## a free-standing (112) film of 8 cation layers cut from tetragonal (P42/nmc) ZrO2, indexed on a 3.6 × 3.6 × 5.2 Å cell, with 3 × (O replaced by NH) on each face per 37 Å² cell
r2SCAN+rVV10 results
remark: not checked against measurements; sensitive to the arrangement of H; the k-mesh can miss a band edge
ionization energy averaged over both surfaces: 4.69 eV
depth of the conduction band minimum below the vacuum level, averaged over both faces: 1.05 eV
calculated electronic band gap (counting any surface states): 3.65 eV

## t-Hf0.5Zr0.5O2 (001) slab in vacuum (P42/nmc, 4 cation layers), indexing cell: 3.6 × 3.6 × 5.2 Å, cation order: alternating Hf/Zr planes, adsorbates: none
r2SCAN+rVV10 results
remark: the same calculation in HSE06 missed its lab check; it may have no barrier to the lower form; only metastable; the k-mesh can miss a band edge
ionisation potential from the bulk valence band maximum averaged over the two faces: 8.08 eV

## free-standing HfO2 slab (parent phase: monoclinic P21/c, orientation: (010), cation layers: 3), unpassivated
one-shot HSE06 on r2SCAN+rVV10 orbitals and geometries results
remark: this method missed its lab check; it may have no barrier to the lower form; only metastable; the k-mesh can miss a band edge
ionisation potential from the bulk valence band maximum averaged over the two faces: 8.91 eV

## unsupported 8-cation-layer slab model of the (0001) surface of α-Al2O3 (corundum, R-3c), planes indexed in a 4.8 Å × 4.8 Å × 13.0 Å cell, 3 O → 2 N exchanges at a coverage of 1 per 20 Å² cell on each face
r2SCAN+rVV10 results
remark: the same calculation in HSE06 missed its lab check; it may have no barrier to the lower form; only metastable; the k-mesh can miss a band edge
IE from the bulk valence band edge (higher-E_vac face): 8.80 eV
ionisation potential from the bulk valence band maximum at the lower-vacuum-level face: 7.59 eV